Relaxed structures from a DFT study of Cd on Al's site at the Al core of the 30° Shockley partial in AlP (F-43m)

They can include metastable forms and reference structures, such as a clean host or a free molecule. Learned potentials proposed many of the starting structures, and made any amorphous part.

The defect in the dipole's cell (Al287CdP288, net moment 1 μB), relaxed in r2SCAN:
576
Lattice="20.7067 -18.9869 0.9243 19.6401 18.9869 -0.847 0 0 15.4947" pbc="T T T"
P 12.065 9.074 -0.36
Al 27.744 9.875 -0.303
P 16.601 5.919 -0.198
P 23.323 5.914 -0.161
Al 18.841 6.702 -0.163
Al 25.549 6.709 -0.21
P 18.816 9.073 -0.182
P 25.52 9.074 -0.223
Al 14.317 9.856 -0.248
Al 21.054 9.86 -0.175
P 14.344 12.234 -0.228
Al 16.593 13.023 -0.156
Al 23.289 13.021 -0.172
P 21.162 2.753 -0.079
Al 23.385 3.545 -0.095
Al 16.667 3.551 -0.131
P 21.056 12.23 -0.146
P 16.654 15.397 -0.078
P 23.309 15.39 -0.101
Al 18.904 16.204 -0.051
Al 14.695 0.397 0.03
Al 21.286 0.385 0.04
P 12.532 -0.449 0.099
Al 25.924 -2.779 0.239
Al 12.558 -2.822 0.262
P 28.288 -6.719 0.38
Al 10.364 -6.079 0.445
P 10.399 -3.756 0.449
P 30.547 -3.492 0.384
Al 30.533 -5.888 0.47
P 8.104 -6.76 0.573
Al 5.888 -2.793 0.689
Al 32.82 -2.728 0.773
P 5.93 -0.412 0.84
Al 3.773 0.425 0.925
P 39.785 -0.407 1.014
P 32.981 -0.357 1.102
Al 37.575 0.398 1.064
P 4.086 2.783 1.159
Al 6.368 3.542 1.235
P 6.419 5.918 1.33
Al 33.31 3.616 1.395
P 33.352 5.976 1.447
Al 8.681 6.678 1.5
P 9.256 -0.597 1.615
P 11.032 2.711 1.601
P 31.078 2.928 1.571
P 13.216 5.914 1.648
Al 28.872 6.787 1.62
P 28.867 9.136 1.627
Al 10.94 9.888 1.556
Al 13.271 3.54 1.72
P 26.67 5.931 1.722
Al 15.463 6.7 1.726
P 15.45 9.073 1.699
Al 24.405 9.862 1.723
P 24.4 12.229 1.749
P 17.803 2.76 1.828
P 24.508 2.757 1.85
Al 20.035 3.546 1.847
Al 26.725 3.559 1.784
P 19.969 5.916 1.782
Al 22.202 6.703 1.775
P 22.173 9.072 1.759
Al 17.694 9.861 1.752
P 17.71 12.234 1.78
Al 19.951 13.026 1.8
P 28.99 -0.422 1.904
P 20 15.399 1.876
Al 22.238 16.206 1.861
P 15.744 -0.401 2.012
P 22.403 -0.411 1.997
Al 11.368 0.377 1.956
Al 17.957 0.394 1.982
Al 24.614 0.388 1.989
P 18.084 -16.215 2.109
Al 20.321 -15.414 2.08
P 20.322 -3.563 2.111
Al 15.858 -2.769 2.127
Al 22.553 -2.778 2.121
P 20.389 -13.043 2.161
Al 22.632 -12.255 2.174
Al 15.94 -12.233 2.215
P 15.942 -9.868 2.245
P 22.652 -9.882 2.203
Al 18.173 -9.084 2.202
Al 24.898 -9.101 2.249
P 18.15 -6.716 2.189
P 24.887 -6.727 2.223
Al 20.382 -5.932 2.175
P 13.646 -3.577 2.215
P 27.086 -3.567 2.208
Al 29.322 -2.744 2.248
Al 31.053 0.65 2.153
Al 13.682 -5.944 2.26
Al 27.131 -5.94 2.292
Al 9.235 -2.903 2.305
P 29.408 -9.917 2.385
Al 11.473 -9.11 2.372
P 11.466 -6.758 2.398
P 31.666 -6.705 2.433
Al 6.988 -5.973 2.523
Al 33.926 -5.943 2.618
P 7.002 -3.611 2.577
P 33.978 -3.564 2.691
Al 7.244 0.381 2.656
Al 36.25 -2.784 2.787
P 2.727 -0.405 2.86
Al 0.528 0.405 2.905
P 36.454 -0.414 2.975
Al 34.238 0.371 3.038
P 7.549 2.711 3.153
P 34.389 2.758 3.295
Al 32.241 6.755 3.404
Al 9.834 3.459 3.481
P 9.82 5.857 3.46
P 29.995 6.034 3.538
P 12.067 9.077 3.514
Al 30.031 3.688 3.551
Al 12.065 6.686 3.564
Al 14.318 9.862 3.624
Al 27.748 9.899 3.576
P 14.34 12.242 3.64
P 14.417 2.756 3.693
P 27.858 2.762 3.713
Al 16.659 3.544 3.746
P 16.599 5.915 3.677
P 23.326 5.92 3.714
Al 18.839 6.703 3.711
Al 25.551 6.718 3.661
P 18.819 9.074 3.692
P 25.525 9.085 3.652
Al 21.057 9.865 3.699
P 21.068 12.238 3.727
Al 16.592 13.024 3.718
Al 23.304 13.034 3.701
P 21.165 2.757 3.796
Al 23.388 3.551 3.777
P 16.648 15.399 3.797
P 23.356 15.408 3.768
Al 18.899 16.203 3.824
P 19.084 -0.403 3.927
P 25.749 -0.408 3.94
Al 14.569 0.393 3.912
Al 21.297 0.39 3.923
Al 27.967 0.379 3.878
P 21.429 -16.208 4.008
Al 23.681 -15.414 4.026
Al 19.199 -2.77 4.04
P 12.34 -0.414 3.982
Al 16.975 -15.418 4.059
P 17.04 -13.043 4.137
P 23.751 -13.04 4.112
Al 19.275 -12.25 4.105
P 19.289 -9.877 4.136
Al 21.528 -9.09 4.136
P 21.511 -6.719 4.119
Al 17.031 -5.928 4.127
Al 23.752 -5.937 4.146
P 16.977 -3.561 4.068
P 23.697 -3.566 4.076
Al 12.5 -2.78 4.133
Al 25.934 -2.772 4.114
Al 26.005 -12.263 4.182
P 26.034 -9.882 4.197
Al 14.827 -9.084 4.193
P 14.806 -6.721 4.188
P 28.297 -6.705 4.25
P 30.57 -3.465 4.242
P 12.602 -9.88 4.283
Al 28.286 -9.097 4.299
Al 10.32 -5.932 4.317
Al 30.542 -5.872 4.337
P 10.282 -3.553 4.314
P 8.098 -6.73 4.451
Al 5.957 -2.778 4.558
Al 32.867 -2.761 4.632
P 6.173 -0.404 4.647
Al 3.937 0.398 4.758
Al 31.135 0.65 4.763
P 39.755 -0.408 4.896
Al 37.55 0.4 4.939
P 33.202 -0.43 5.016
P 4.115 2.768 5.021
Al 6.39 3.528 5.091
P 6.43 5.911 5.189
Al 33.346 3.634 5.257
P 33.365 5.989 5.322
Al 8.688 6.676 5.368
Al 10.941 9.891 5.428
P 11.008 2.705 5.487
P 31.14 2.904 5.466
P 13.211 5.907 5.525
Al 28.879 6.775 5.486
P 28.869 9.129 5.497
Al 13.253 3.529 5.602
Al 26.726 3.562 5.633
P 26.673 5.932 5.591
Al 15.459 6.697 5.599
Al 22.199 6.706 5.647
P 15.449 9.072 5.57
P 22.171 9.074 5.633
Al 17.694 9.861 5.625
Al 24.402 9.864 5.596
P 24.397 12.228 5.628
P 17.801 2.761 5.701
P 24.512 2.758 5.72
Al 20.032 3.548 5.718
P 19.967 5.917 5.655
P 17.713 12.235 5.651
Al 19.956 13.029 5.67
P 20.012 15.402 5.742
Al 22.254 16.212 5.723
P 15.731 -0.401 5.846
P 29.212 -0.348 5.823
Al 17.943 0.394 5.835
P 22.422 -0.406 5.876
Al 11.232 0.369 5.941
Al 24.64 0.39 5.858
P 18.082 -16.213 5.979
Al 20.321 -15.412 5.952
P 20.39 -13.039 6.033
Al 22.632 -12.247 6.048
P 20.328 -3.558 5.99
Al 15.841 -2.768 5.989
Al 22.56 -2.774 5.996
Al 15.951 -12.224 6.088
P 15.946 -9.86 6.124
P 22.658 -9.873 6.075
Al 18.178 -9.078 6.078
Al 24.905 -9.091 6.123
P 18.152 -6.71 6.067
P 24.902 -6.714 6.095
Al 13.674 -5.936 6.122
Al 20.386 -5.927 6.051
P 13.626 -3.571 6.063
P 27.123 -3.54 6.076
Al 29.366 -2.706 6.114
Al 11.468 -9.099 6.219
P 11.454 -6.744 6.221
Al 27.148 -5.921 6.163
P 29.41 -9.916 6.255
P 31.666 -6.701 6.303
Al 9.215 -2.852 6.346
Al 6.982 -5.964 6.409
Al 33.93 -5.954 6.498
P 6.989 -3.612 6.482
P 33.985 -3.577 6.576
Al 36.255 -2.786 6.67
P 9.256 -0.564 6.723
P 2.775 -0.397 6.675
Al 0.564 0.404 6.743
Al 7.172 0.396 6.697
P 36.469 -0.414 6.882
Al 34.282 0.428 6.929
P 7.511 2.745 7.046
P 34.416 2.791 7.171
P 9.814 5.858 7.337
Al 32.242 6.772 7.271
Al 9.809 3.458 7.361
Al 30.011 3.657 7.39
P 30.007 6.008 7.404
Al 12.059 6.687 7.437
P 12.066 9.078 7.386
Al 27.741 9.889 7.443
Al 25.546 6.712 7.531
P 25.52 9.077 7.524
Al 14.32 9.855 7.498
P 14.348 12.232 7.515
P 14.426 2.756 7.567
P 27.838 2.788 7.586
Al 16.659 3.552 7.618
Al 23.383 3.55 7.644
P 16.6 5.922 7.551
P 23.32 5.918 7.585
Al 18.839 6.705 7.585
P 18.817 9.076 7.566
Al 21.054 9.865 7.573
P 21.06 12.236 7.603
Al 16.598 13.023 7.591
Al 23.294 13.031 7.576
P 23.328 15.401 7.647
Al 28.01 0.43 7.71
P 21.159 2.755 7.667
P 16.663 15.398 7.671
Al 18.917 16.203 7.696
P 12.474 -0.423 7.842
P 19.055 -0.4 7.797
P 25.803 -0.401 7.8
Al 14.647 0.392 7.787
Al 21.278 0.388 7.787
P 21.439 -16.209 7.873
Al 17.005 -15.405 7.937
Al 23.693 -15.417 7.887
P 16.959 -3.553 7.938
P 23.716 -3.558 7.948
Al 19.186 -2.767 7.91
P 17.05 -13.034 8.012
P 23.756 -13.043 7.977
Al 26.012 -12.272 8.046
Al 19.284 -12.244 7.98
P 19.297 -9.872 8.009
Al 21.535 -9.086 8.01
P 21.521 -6.714 7.991
Al 17.02 -5.922 7.999
Al 23.762 -5.931 8.018
Al 12.518 -2.791 8.01
Al 25.957 -2.77 7.983
P 26.037 -9.888 8.067
Al 14.819 -9.075 8.066
P 14.79 -6.709 8.061
P 28.295 -6.708 8.124
P 30.56 -3.479 8.122
P 12.586 -9.855 8.153
Al 28.287 -9.102 8.171
Al 10.354 -6.028 8.197
Al 30.541 -5.887 8.213
P 10.357 -3.706 8.206
P 8.101 -6.747 8.322
Al 5.913 -2.766 8.439
Al 32.843 -2.79 8.502
P 5.989 -0.391 8.59
Al 3.82 0.416 8.663
P 33.101 -0.409 8.822
P 39.818 -0.408 8.76
Al 37.613 0.404 8.808
P 4.089 2.78 8.903
Al 6.37 3.539 8.975
Al 33.371 3.642 9.134
P 6.421 5.918 9.073
P 33.359 5.992 9.189
Al 8.683 6.673 9.244
Al 31.114 0.647 9.258
P 31.125 2.935 9.344
Al 28.876 6.78 9.346
Al 10.94 9.886 9.303
P 11.021 2.71 9.354
P 13.213 5.912 9.397
P 15.448 9.074 9.449
P 28.868 9.131 9.363
Al 13.256 3.535 9.468
Al 26.712 3.57 9.522
P 19.965 5.916 9.529
P 26.67 5.936 9.463
Al 15.459 6.7 9.475
Al 22.197 6.704 9.521
P 22.17 9.072 9.507
Al 17.693 9.861 9.501
Al 24.401 9.862 9.469
P 17.71 12.235 9.53
P 24.396 12.227 9.498
Al 19.952 13.028 9.548
P 17.796 2.76 9.576
P 24.504 2.758 9.587
Al 20.027 3.547 9.591
P 20.006 15.401 9.627
Al 22.248 16.208 9.607
P 9.196 -0.577 9.668
P 22.422 -0.408 9.726
P 29.118 -0.389 9.736
Al 11.292 0.364 9.733
Al 17.934 0.394 9.728
Al 24.638 0.391 9.707
Al 20.337 -15.412 9.826
P 15.716 -0.398 9.766
P 18.1 -16.209 9.858
P 20.398 -13.039 9.906
Al 22.64 -12.252 9.919
P 22.66 -9.877 9.948
Al 18.178 -9.079 9.947
P 18.152 -6.712 9.931
Al 20.386 -5.928 9.919
P 20.328 -3.559 9.852
Al 15.838 -2.765 9.875
Al 22.56 -2.775 9.862
Al 15.952 -12.225 9.961
P 15.945 -9.862 9.989
Al 24.906 -9.095 9.994
P 24.9 -6.717 9.969
Al 13.67 -5.929 10.008
Al 27.147 -5.929 10.041
P 13.622 -3.562 9.961
P 27.118 -3.546 9.958
Al 29.374 -2.764 10.021
P 29.408 -9.919 10.13
Al 11.468 -9.094 10.116
P 11.452 -6.739 10.147
Al 9.213 -2.852 10.107
P 31.665 -6.706 10.181
Al 6.981 -5.969 10.272
P 6.992 -3.616 10.336
Al 33.93 -5.959 10.365
P 33.984 -3.584 10.437
Al 36.252 -2.786 10.533
Al 7.25 0.384 10.493
P 2.755 -0.403 10.607
P 36.466 -0.41 10.704
Al 0.549 0.403 10.657
Al 34.28 0.429 10.792
P 7.522 2.732 10.915
P 34.405 2.796 11.053
Al 9.811 3.449 11.223
P 9.816 5.851 11.212
Al 32.246 6.757 11.152
Al 29.981 3.69 11.314
P 29.996 6.032 11.264
Al 12.059 6.682 11.311
P 12.065 9.073 11.262
Al 27.749 9.893 11.316
P 14.407 2.75 11.443
P 16.594 5.912 11.426
Al 25.548 6.719 11.405
P 18.816 9.072 11.44
P 25.524 9.084 11.396
Al 14.315 9.861 11.374
Al 21.054 9.863 11.447
P 14.336 12.242 11.395
Al 23.3 13.031 11.449
P 21.161 2.756 11.536
P 27.821 2.778 11.462
Al 16.651 3.54 11.495
Al 23.381 3.551 11.518
P 23.324 5.919 11.457
Al 18.835 6.7 11.459
P 21.065 12.235 11.476
Al 16.587 13.026 11.466
P 16.64 15.402 11.548
P 23.348 15.405 11.523
Al 21.296 0.388 11.649
Al 18.894 16.202 11.571
P 19.084 -0.404 11.658
P 25.74 -0.413 11.662
Al 14.548 0.386 11.681
Al 27.935 0.416 11.658
P 21.433 -16.21 11.759
Al 16.998 -15.406 11.811
Al 23.684 -15.416 11.77
P 16.977 -3.562 11.805
P 23.699 -3.567 11.818
Al 19.199 -2.771 11.779
P 12.31 -0.409 11.78
P 17.048 -13.033 11.885
P 23.752 -13.043 11.859
Al 26.005 -12.265 11.924
Al 19.283 -12.246 11.85
P 19.293 -9.874 11.881
P 26.033 -9.885 11.943
Al 14.828 -9.083 11.937
Al 21.531 -9.09 11.881
P 14.805 -6.72 11.926
P 21.512 -6.718 11.863
Al 17.031 -5.928 11.87
Al 23.753 -5.94 11.891
Al 12.49 -2.772 11.894
Al 25.938 -2.781 11.864
P 12.601 -9.879 12.021
Al 28.285 -9.104 12.044
P 28.293 -6.713 12.001
P 30.57 -3.483 12.018
Al 10.316 -5.928 12.084
Al 30.54 -5.887 12.093
P 10.272 -3.547 12.106
P 8.097 -6.736 12.195
Al 5.948 -2.788 12.308
Al 32.874 -2.782 12.382
P 6.153 -0.413 12.451
Al 3.923 0.399 12.535
P 39.745 -0.407 12.638
P 33.237 -0.466 12.672
Al 37.534 0.398 12.694
P 4.106 2.771 12.776
Al 6.375 3.545 12.84
P 6.423 5.921 12.943
Al 33.345 3.668 13.025
P 33.376 6.017 13.073
Al 8.683 6.677 13.114
P 10.98 2.677 13.248
P 31.117 3.056 13.219
Al 28.878 6.773 13.23
P 28.869 9.125 13.236
Al 10.939 9.886 13.177
Cd 31.102 0.599 13.257
Al 13.24 3.511 13.349
P 13.201 5.893 13.273
P 26.668 5.937 13.336
Al 15.452 6.689 13.347
P 15.444 9.066 13.32
Al 24.402 9.857 13.344
P 17.805 2.758 13.446
Al 26.701 3.571 13.4
P 19.969 5.914 13.402
Al 22.201 6.701 13.395
P 22.171 9.069 13.38
Al 17.689 9.857 13.373
P 17.707 12.231 13.399
P 24.393 12.222 13.375
Al 19.949 13.026 13.418
P 24.495 2.755 13.461
Al 20.035 3.545 13.464
P 20 15.399 13.492
Al 22.238 16.209 13.471
P 28.943 -0.472 13.61
P 15.754 -0.408 13.587
P 22.401 -0.412 13.605
Al 17.962 0.392 13.577
Al 24.611 0.386 13.589
P 18.079 -16.216 13.735
Al 20.318 -15.416 13.702
P 20.324 -3.561 13.73
Al 15.855 -2.774 13.734
Al 22.554 -2.779 13.738
P 20.386 -13.044 13.782
Al 22.628 -12.255 13.794
Al 15.96 -12.211 13.838
P 22.648 -9.883 13.822
Al 18.182 -9.076 13.824
P 18.153 -6.71 13.81
P 24.88 -6.737 13.844
Al 20.385 -5.93 13.795
P 13.643 -3.583 13.802
P 27.076 -3.592 13.832
Al 11.232 0.358 13.779
P 15.951 -9.851 13.868
Al 24.894 -9.108 13.87
Al 27.123 -5.958 13.916
Al 13.683 -5.948 13.868
Al 29.313 -2.778 13.89
P 29.407 -9.918 14.004
Al 11.473 -9.116 13.965
P 11.466 -6.765 13.964
P 31.663 -6.709 14.058
Al 9.202 -2.898 14.145
Al 6.981 -5.985 14.154
P 6.976 -3.629 14.235
Al 33.921 -5.948 14.255
P 33.966 -3.573 14.347
Al 36.235 -2.783 14.42
P 2.743 -0.399 14.434
Al 0.536 0.404 14.496
Al 7.106 0.41 14.482
P 36.424 -0.41 14.63
Al 34.212 0.404 14.692
P 9.202 -0.588 14.825
P 7.5 2.75 14.796
P 34.389 2.777 14.925
Al 32.235 6.766 15.03
Al 9.802 3.469 15.112
P 9.809 5.863 15.086
Al 29.98 3.695 15.165
P 29.986 6.043 15.165
Al 12.058 6.685 15.185
P 14.432 2.754 15.312
P 27.815 2.778 15.326
P 19.066 -0.402 15.542
Al 27.882 0.406 15.486
P 21.431 -16.211 15.626
Al 23.683 -15.416 15.638
P 25.693 -0.416 15.551
Al 16.978 -15.415 15.688
P 23.749 -13.044 15.728
Al 19.276 -12.25 15.728
P 21.508 -6.723 15.739
Al 17.026 -5.927 15.747
P 16.969 -3.559 15.684
P 23.689 -3.573 15.695
Al 19.193 -2.77 15.656
P 17.042 -13.04 15.761
Al 26.004 -12.272 15.799
P 19.29 -9.878 15.757
P 26.03 -9.892 15.818
Al 14.822 -9.081 15.815
Al 21.527 -9.094 15.758
P 14.798 -6.716 15.807
Al 23.747 -5.943 15.767
P 12.589 -9.862 15.902
Al 28.282 -9.107 15.92
